crystal  symmetry  case  theory  remark  result
Nb2Co3Cu intermetallic  Ama2  (010) surface plane, thickness t = 12.3 Å  hybrid DFT (HSE06)  -  DOS within ~0.2 eV of EF 0.442 states/eV per atom; spin polarization near the Fermi level 7.23 %; largest on-site spin moment 2.163 μ_B
NbCu2 intermetallic  -  (110) thin film, ≈10-Å-thick layer, film plane {100} in the underlying cubic frame, outermost Cu exchanged for Co  hybrid DFT (HSE06)  -  DOS within ~0.2 eV of EF 0.482 states/eV per atom
CCrNZr  R3m  (11-20) surface plane, thickness t = 6.3 Å  hybrid DFT (HSE06)  not the ground state  DOS within ~0.2 eV of EF 0.282 states/eV per atom; spin polarization near the Fermi level 2.00 %; largest on-site spin moment 2.113 μ_B
ZrTiSn intermetallic  -  (001) thin film, with a thickness of about 8 Å, orientation given in the ordered crystal's own axes  PBEsol+SOC  -  DOS within ~0.2 eV of EF 1.360 states/eV per atom; largest on-site spin moment 0.268 μ_B; maximum absolute m_orb over all atomic sites 0.007 μ_B
vanadium oxide V2O3  C2/m  (100) surface plane, thickness t = 9.9 Å  TASK  -  DOS within ~0.2 eV of EF 0.467 states/eV per atom
CoGeSc2Si  C2/m  (001) surface plane, thickness t = 8.3 Å  GAM  -  DOS within ~0.2 eV of EF 0.765 states/eV per atom
β-P2W  -  (100) surface plane, thickness t = 6.3 Å  GAM  -  DOS within ~0.2 eV of EF 0.643 states/eV per atom
Mg2Ga intermetallic  P63/mmc  (0001) surface plane, thickness t = 21.6 Å  vdW-DF2  -  DOS within ~0.2 eV of EF 0.406 states/eV per atom
BaAu5  P6/mmm  (10-10) surface, 12.0 Å film  hybrid DFT (HSE06)  doubtful  DOS within ~0.2 eV of EF 0.305 states/eV per atom
Rh8Pt intermetallic  I4/mmm  (110) surface plane, thickness t = 11.4 Å  DFT (r2SCAN)  -  DOS within ~0.2 eV of EF 1.455 states/eV per atom
Hf2Ru intermetallic  P4/mmm  (110) surface plane, thickness t = 4.5 Å  DFT (PBEsol)  -  DOS within ~0.2 eV of EF 0.998 states/eV per atom
La3Ni4Ga2 intermetallic  C2/m  (010) surface plane, thickness t = 8.4 Å  hybrid DFT (HSE06)  -  DOS within ~0.2 eV of EF 0.575 states/eV per atom